r2SCAN+rVV10 run on C24H32O5 in No. 1 finished: H–O nearest-neighbor distance = 0.98 angstrom, C–H nearest-neighbor distance = 1.08 angstrom, C–O nearest-neighbor distance = 1.22 angstrom, d_NN(C–C) = 1.38 angstrom
r2SCAN+rVV10 run on Pb3Po2At2 in No. 12 finished: hull distance = 23 meV/atom, density ρ = 8.58 g/cm3, heat of formation with spin-orbit effects included = -0.283 eV/atom, Fermi-level density of states g(E_F) in the presence of SOC = 0.002 per eV per atom
DFT-r2SCAN run on ScRh2Si3 in No. 139 finished: average volume per atom = 15.9 Å³/atom
r2SCAN + spin-orbit coupling run on Hf5Co4Ru in P4/mmm finished: local orbital moment on Ru for spin quantisation along the c axis = -0.002 μ_B, Ru orbital moment for magnetization along the a axis = 0.006 μ_B